formula, space group, functional, principal EFG component V_zz at the Hg site [×10²¹ V/m²], η of the EFG at Hg, unsigned quadrupole coupling constant (QCC) of Hg [MHz], highest nuclear quadrupole resonance frequency of mercury [MHz]
HgSnSe, Cmcm, r2SCAN+rVV10, -15.8, 0.15, 148, 74.2